{"compound": "InNiLa", "space_group": "C2/m, No. 12", "method": "r2SCAN", "interband imaginary permittivity ε″ at 0.5 eV": 43, "interband imaginary permittivity ε″ at 0.75 eV": 37, "interband imaginary permittivity ε″ at 1 eV": 29, "interband imaginary permittivity ε″ at 1.25 eV": 27, "interband imaginary permittivity ε″ at 1.5 eV": 23, "interband imaginary permittivity ε″ at 2 eV": 19}
{"compound": "Hf3Pd5", "space_group": "P4/mmm", "method": "r2SCAN", "interband imaginary permittivity ε″ at 3 eV": 12, "interband imaginary permittivity ε″ at 5 eV": 15}
{"compound": "Ba2AgAu6Si", "space_group": "R-3m", "method": "r2SCAN", "interband imaginary permittivity ε″ at 0.5 eV": 43, "interband imaginary permittivity ε″ at 0.75 eV": 33, "interband imaginary permittivity ε″ at 1 eV": 30, "interband imaginary permittivity ε″ at 1.25 eV": 24, "interband imaginary permittivity ε″ at 1.5 eV": 17, "interband imaginary permittivity ε″ at 2 eV": 12}
{"compound": "C15 Rh2La", "space_group": "Fd-3m, No. 227", "method": "r2SCAN", "interband imaginary permittivity ε″ at 3 eV": 18, "interband imaginary permittivity ε″ at 5 eV": 9.8}
{"compound": "Mo2WNb3", "space_group": "Imma, No. 74", "method": "r2SCAN", "interband imaginary permittivity ε″ at 0.5 eV": 55, "interband imaginary permittivity ε″ at 0.75 eV": 33, "interband imaginary permittivity ε″ at 1 eV": 27, "interband imaginary permittivity ε″ at 1.25 eV": 27, "interband imaginary permittivity ε″ at 1.5 eV": 28, "interband imaginary permittivity ε″ at 2 eV": 19}
{"compound": "AlGa4Au3Ca2", "space_group": "P-4m2, No. 115", "method": "r2SCAN", "interband imaginary permittivity ε″ at 3 eV": 11, "interband imaginary permittivity ε″ at 5 eV": 6.1}
{"compound": "Mg3CuAg2", "space_group": "P4/mmm", "method": "r2SCAN", "interband imaginary permittivity ε″ at 3 eV": 3.8, "interband imaginary permittivity ε″ at 5 eV": 2.5}
{"compound": "Bi2Pd8La", "space_group": "Immm, No. 71", "method": "r2SCAN", "interband imaginary permittivity ε″ at 3 eV": 13, "interband imaginary permittivity ε″ at 5 eV": 7.2}
{"compound": "Y4Pt3Zn", "space_group": "Imm2", "method": "r2SCAN", "interband imaginary permittivity ε″ at 3 eV": 12, "interband imaginary permittivity ε″ at 5 eV": 6.7}
{"compound": "Pt4NiFe", "space_group": "Cmmm, No. 65", "method": "r2SCAN", "interband imaginary permittivity ε″ at 0.5 eV": 60, "interband imaginary permittivity ε″ at 0.75 eV": 43, "interband imaginary permittivity ε″ at 1 eV": 47, "interband imaginary permittivity ε″ at 1.25 eV": 46, "interband imaginary permittivity ε″ at 1.5 eV": 40, "interband imaginary permittivity ε″ at 2 eV": 29}
{"compound": "Ni4TmP2", "space_group": "P42/mnm, No. 136", "method": "r2SCAN", "interband imaginary permittivity ε″ at 3 eV": 9.7, "interband imaginary permittivity ε″ at 5 eV": 7.6}
{"compound": "Pd6FeSc", "space_group": "Fm-3m, No. 225", "method": "r2SCAN", "interband imaginary permittivity ε″ at 3 eV": 17, "interband imaginary permittivity ε″ at 5 eV": 5.9}